Computed values

quartz (SiO2) [P3221], S_{O}, net spin 0 μB at charge +2 and 1 μB at charge +1 by DFT (r2SCAN) (remark: it has rearranged away from the named sites; the same atoms are lower as another defect; one vibration describes it poorly; one charge would lose its carrier to a band; from an extrapolated curve; such values missed their lab check) => Huang Rhys factor (charge +2, from the geometry of charge +1) 30
baddeleyite-type HfO2, Ru_{Hf}, net spin 1 μB at charge -3 and 0 μB at charge -4, in a metastable form at charge -3 by hybrid DFT (HSE06) (remark: one charge is never the lowest (negative U); a lower electronic state was found; one vibration describes it poorly; such values missed their lab check) => Huang Rhys factor (charge -3, from the geometry of charge -4) 61, effective phonon energy (charge -3, along the -3/-4 configuration coordinate) 24 meV, Huang Rhys factor (charge -4, from the geometry of charge -3) 66, effective phonon energy (charge -4, along the -3/-4 configuration coordinate) 24 meV
beta-Si3N4 [P63/m], H_{i}, net spin 1 μB at charge 0 and 0 μB at charge -1, in a metastable form at charge -1 by hybrid DFT (HSE06) (remark: one charge is never the lowest (negative U); one vibration describes it poorly; such values missed their lab check) => Huang Rhys factor (charge 0, from the geometry of charge -1) 37, effective phonon energy (charge 0, along the 0/-1 configuration coordinate) 52 meV, Huang Rhys factor (charge -1, from the geometry of charge 0) 16, effective phonon energy (charge -1, along the 0/-1 configuration coordinate) 96 meV, emission width at 0 K (electron capture at charge 0) 0.45 eV